crystal & symmetry & case & method & remark & result \\
\hline
alpha-quartz GeO2 & P3121 & interstitial H, charge 0, spin 1/2, about C1 symmetry, nucleus: O with 2 Ge at 1.74 to 1.76 Å, 3.17 Å from the atom with the most spin & PBEsol on HSE06 geometries & this charge is never the stable one & ¹⁷O isotropic hyperfine coupling constant -25.2 MHz; oxygen-17 anisotropic hyperfine constant b, defined by A∥ = a + 2b -0.67 MHz; C$_Q$(¹⁷O) -7.48 MHz; spin density integrated over the atom's Voronoi cell 0.020 electrons \\
m-HfO$_2$ & - & N dopant on an O site complexed with an Al dopant on a Hf site, charge -1, spin 1/2, on the O site with 3 Hf at a mean 2.08 Å, about C1 symmetry, nucleus: O with 4 Hf at 2.12 to 2.27 Å, 3.03 Å from the atom with the most spin & DD-PBE0 on HSE06 geometries & this charge is never the stable one & ¹⁷O isotropic hyperfine coupling constant -4.99 MHz; oxygen-17 anisotropic hyperfine constant b, defined by A∥ = a + 2b -2.15 MHz; C$_Q$(¹⁷O) -0.63 MHz; spin density integrated over the atom's Voronoi cell 0.013 electrons \\
zircon-type ZrSiO$_4$ & - & Zr-site vacancy, charge -3, spin 1/2, about Cs symmetry, nucleus: O with 1 Si at 1.69 Å and 1 Zr at 2.37 Å, with the most spin & PBEsol on HSE06 geometries & this charge is never the stable one; the state is in doubt & ¹⁷O isotropic hyperfine coupling constant -16.0 MHz; oxygen-17 anisotropic hyperfine constant b, defined by A∥ = a + 2b -88.1 MHz; C$_Q$(¹⁷O) -9.00 MHz; spin density integrated over the atom's Voronoi cell 0.607 electrons \\
θ-Al$_2$O$_3$ & #12 & O-site vacancy complexed with an Al-site vacancy, charge +2, spin 3/2, on the Al site with 4 O at a mean 1.77 Å and the O site with 3 Al at a mean 1.83 Å, about Cs symmetry, nucleus: O with 3 Al at 1.79 to 1.94 Å, 4.77 Å from the atom with the most spin, mean of 2 alike & DD-PBE0 on HSE06 geometries & the ground state is unsure & ¹⁷O isotropic hyperfine coupling constant -15.2 MHz; oxygen-17 anisotropic hyperfine constant b, defined by A∥ = a + 2b -25.3 MHz; C$_Q$(¹⁷O) -6.47 MHz; spin density integrated over the atom's Voronoi cell 0.459 electrons \\
α-quartz SiO2 & P3221 & C on O's site next to interstitial Cu, charge +1, spin 1, about C1 symmetry, nucleus: O with 2 Si at 1.60 to 1.62 Å, 2.84 Å from the atom with the most spin & r2SCAN on HSE06 geometries & the ground state is unsure; in a test radical the isotropic part was over 25% off the all-electron value & ¹⁷O isotropic hyperfine coupling constant -3.90 MHz; oxygen-17 anisotropic hyperfine constant b, defined by A∥ = a + 2b -2.58 MHz \\
InGaZnO$_4$ & #10 & interstitial F complexed with an Al dopant on a Ga site, Ga and Zn ordered in rows, charge 0, spin 1/2, about C1 symmetry, nucleus: O with 1 Ga at 1.83 Å, 1 Al at 2.07 Å and 1 Zn at 2.20 Å, with the most spin & PBEsol on HSE06 geometries & - & ¹⁷O isotropic hyperfine coupling constant -26.5 MHz; oxygen-17 anisotropic hyperfine constant b, defined by A∥ = a + 2b -82.8 MHz; C$_Q$(¹⁷O) -7.17 MHz; spin density integrated over the atom's Voronoi cell 0.531 electrons \\
m-ZrO$_2$ & - & native Zr interstitial, charge +3, spin 1/2, about C1 symmetry, nucleus: O with 4 Zr at 2.07 to 2.30 Å, 4.02 Å from the atom with the most spin & hybrid DFT (HSE06) & - & ¹⁷O isotropic hyperfine coupling constant -0.60 MHz; oxygen-17 anisotropic hyperfine constant b, defined by A∥ = a + 2b -2.20 MHz; C$_Q$(¹⁷O) 0.75 MHz; nuclear quadrupole coupling asymmetry η 0.44; spin density integrated over the atom's Voronoi cell 0.016 electrons; p-orbital spin population in the atom's PAW sphere 0.007 electrons \\
rutile SnO$_2$ & - & Sn-site vacancy, charge -1, spin 1/2, about C1 symmetry, nucleus: O with 1 O at 1.31 Å and 2 Sn at 2.25 to 2.26 Å, 1.31 Å from the atom with the most spin & PBEsol on HSE06 geometries & the state is in doubt & ¹⁷O isotropic hyperfine coupling constant -19.9 MHz; oxygen-17 anisotropic hyperfine constant b, defined by A∥ = a + 2b -57.4 MHz; C$_Q$(¹⁷O) -12.8 MHz; spin density integrated over the atom's Voronoi cell 0.337 electrons \\
rutile (TiO$_2$) & - & Al dopant on a Ti site, charge 0, spin 1/2, about C1 symmetry, nucleus: O with 2 Ti at 1.89 to 1.98 Å and 1 Al at 1.94 Å, 2.69 Å from the atom with the most spin & r2SCAN on HSE06 geometries & in a test radical the isotropic part was over 25% off the all-electron value & ¹⁷O isotropic hyperfine coupling constant -7.31 MHz; oxygen-17 anisotropic hyperfine constant b, defined by A∥ = a + 2b -5.97 MHz \\
hexagonal La$_2$O$_3$ & #164 & native O interstitial complexed with interstitial H, charge 0, spin 1/2, about Cs symmetry, nucleus: O with 1 O at 2.02 Å and 4 La at 2.32 to 2.54 Å, with the most spin & PBEsol on HSE06 geometries & this charge is never the stable one & ¹⁷O isotropic hyperfine coupling constant -76.3 MHz; oxygen-17 anisotropic hyperfine constant b, defined by A∥ = a + 2b -70.9 MHz; C$_Q$(¹⁷O) -6.39 MHz; spin density integrated over the atom's Voronoi cell 0.453 electrons \\
β-Ga$_2$O$_3$ & #12 & P dopant on an O site, charge +2, spin 1/2, on the O site with 3 Ga at a mean 1.91 Å, about C1 symmetry, nucleus: O with 3 Ga at 1.84 to 1.99 Å, 2.87 Å from the atom with the most spin & DD-PBE0 on HSE06 geometries & this charge is never the stable one & ¹⁷O isotropic hyperfine coupling constant -33.0 MHz; oxygen-17 anisotropic hyperfine constant b, defined by A∥ = a + 2b -9.16 MHz; C$_Q$(¹⁷O) 5.43 MHz; spin density integrated over the atom's Voronoi cell 0.058 electrons \\
bixbyite In$_2$O$_3$ & - & In-site vacancy complexed with a F dopant on an O site, charge -1, spin 1/2, on the In site with 6 O at a mean 2.19 Å, about C1 symmetry, nucleus: O with 3 In at 2.10 to 2.11 Å, 2.99 Å from the atom with the most spin & DD-PBE0 on HSE06 geometries & this charge is never the stable one & ¹⁷O isotropic hyperfine coupling constant -5.32 MHz; oxygen-17 anisotropic hyperfine constant b, defined by A∥ = a + 2b -5.02 MHz; C$_Q$(¹⁷O) 3.83 MHz; spin density integrated over the atom's Voronoi cell 0.026 electrons \\
HfZrO$_4$ & #7 & Cu dopant on a Hf site, polar orthorhombic phase, Hf and Zr in alternate (001) planes, charge -1, spin 1, about C1 symmetry, nucleus: O with 2 Zr at 2.07 to 2.17 Å and 1 Hf at 2.15 Å, 2.44 Å from the atom with the most spin & r2SCAN on HSE06 geometries & in a test radical the isotropic part was over 25% off the all-electron value & ¹⁷O isotropic hyperfine coupling constant -7.88 MHz; oxygen-17 anisotropic hyperfine constant b, defined by A∥ = a + 2b -4.59 MHz \\
sinoite (Si$_2$N$_2$O) & - & Si-site vacancy, charge -3, spin 1/2, about C1 symmetry, nucleus: O with 2 Si at 1.61 to 1.67 Å, 2.73 Å from the atom with the most spin & DD-PBE0 on HSE06 geometries & - & ¹⁷O isotropic hyperfine coupling constant -5.53 MHz; oxygen-17 anisotropic hyperfine constant b, defined by A∥ = a + 2b -1.88 MHz; C$_Q$(¹⁷O) -4.59 MHz; spin density integrated over the atom's Voronoi cell 0.009 electrons \\
antiferrodistortive SrTiO$_3$ & - & Ti-site vacancy complexed with an O-site vacancy, charge -1, spin 1/2, on the O site with 4 Sr and 2 Ti at a mean 2.49 Å, about C1 symmetry, nucleus: O with 2 Ti at 1.89 to 2.05 Å and 2 Sr at 2.73 Å, 5.04 Å from the atom with the most spin & DD-PBE0 on HSE06 geometries & this charge is never the stable one; some of the distortion may be the host's own & ¹⁷O isotropic hyperfine coupling constant -3.37 MHz; oxygen-17 anisotropic hyperfine constant b, defined by A∥ = a + 2b -3.64 MHz; C$_Q$(¹⁷O) -1.04 MHz; spin density integrated over the atom's Voronoi cell 0.021 electrons \\
wurtzite ZnO & P63mc & Si on Zn's site next to a vacancy of Zn, charge +2, spin 1, about Cs symmetry, nucleus: O with 3 Zn at 1.88 to 1.92 Å, 3.44 Å from the atom with the most spin & r2SCAN on HSE06 geometries & in a test radical the isotropic part was over 25% off the all-electron value & ¹⁷O isotropic hyperfine coupling constant -10.0 MHz; oxygen-17 anisotropic hyperfine constant b, defined by A∥ = a + 2b -9.13 MHz \\
zircon-type HfSiO$_4$ & - & interstitial H complexed with a Hf-site vacancy, charge 0, spin 1/2, about C1 symmetry, nucleus: O with 1 Si at 1.61 Å and 2 Hf at 2.13 to 2.27 Å, 2.73 Å from the atom with the most spin & r2SCAN on HSE06 geometries & this charge is never the stable one; in a test radical the isotropic part was over 25% off the all-electron value & ¹⁷O isotropic hyperfine coupling constant -3.37 MHz; oxygen-17 anisotropic hyperfine constant b, defined by A∥ = a + 2b -6.71 MHz \\